* polar orthorhombic (Pca21) HfO2 with Y on 12.5% of the cation sites and compensating vacancies on 3.12% of the O sites, (001)-oriented film at -2% epitaxial strain, biaxial, one Hf28Y4O62 special quasirandom structure, uniform switching through the Pbcm phase, oxygen ions passing through the cation planes: HSE06 on r2SCAN+rVV10 geometries (remark: not checked against measurements) polarization switching barrier 213.2 meV per formula unit
* a single Bi adatom on bare InP(110), unreacted with the surface: DFT (PBEsol) (remark: the same calculation in r2SCAN+rVV10 missed its lab check) energy required to remove the adatom from the surface to vacuum as a free atom 2.14 eV
* beta-silicon nitride, B incorporated on the Si sublattice next to Hf incorporated on the Si sublattice (BSi–HfSi), charge 0, spin 1/2, about Cs symmetry, nucleus: Si with 4 N at 1.73 to 1.76 Å, 3.2 Å from the atom with the most spin, mean of 2 alike: PBEsol on HSE06 geometries (remark: the isotropic part lacks core polarization) ²⁹Si isotropic hyperfine coupling constant 5.11 MHz, anisotropic ²⁹Si hyperfine constant b (A∥ = a + 2b) -0.48 MHz
* OH-terminated α-cristobalite SiO2(101) with 4.9 OH nm⁻² as single silanols, reaction O-H* + ZrCp(NMe2)3 → O-Zr(NMe2)3* + CpH (first ligand exchange), periodic cell with a 1.63 nm² cross section: rev-vdW-DF2//r2SCAN+rVV10 (remark: not checked against measurements; includes a rearrangement after desorption; other bonds change too) ΔE for desorption of the volatile product -0.41 eV
* tantalum at a Σ5 (001) twist grain boundary in face-centered cubic iridium, 1.35 solutes per nm² of boundary: RPBE (remark: the same calculation in r2SCAN missed its lab check) minimum segregation energy over all sites, relative to the most stable bulk Ir site (negative if bound) -0.23 eV
* bare Al(111) substrate, ordered monolayer of the sulfonic acid C4H10O3S (R-SO3H → RSO3* + ½ H2, R = butyl), coverage 4.15 molecules nm⁻², 2 per surface cell: optB88-vdW on rev-vdW-DF2 geometries (remark: not checked against measurements; a thicker slab binds a little more weakly) per-molecule reaction energy ΔEr (from the uncoated surface and gaseous reactant, ΔEr < 0 favorable) -2.72 eV
* Mo(NH3)I2(ad) → Mo(NH2)I2(ad) + H(ad) on β-Mo2N(001) (Mo/N-terminated): rev-vdW-DF2 (remark: the barrier may be too low, as DFT didn't follow the whole path) dTS(N-H), breaking bond 1.49 Å, magnitude of the imaginary frequency at the transition state in the rigid-slab approximation 1190 cm-1, q_ads(TS), net Bader charge -0.40 e, E_ZPE(TS) − E_ZPE(IS) -0.21 eV
* intermediate in the aqueous oxidation of the Si-Si bond of Si(OH)3-Si(SiH3)2GeH3 (a cluster model of SiGe) by H2O2, 3 further explicit waters, etchant at 1 mol/L, multistep oxidation; at this point: adduct: ωB97M-V/SMD//B3LYP-D4 Wiberg bond order (WBO) of the silicon–silicon bond to the leaving group 0.80, IAO charge on the central Si atom 1.56 e, partial charge on the leaving silicon from intrinsic atomic orbital analysis -0.22 e